Simulation summary

Formula  Space group  System  Method  Remark  Hole effective mass (harmonic mean over directions) [m0]
ScGaN2  P3m1  +1.8% shear strain between [11-20] and [0001]  PBEsol  doubtful  0.734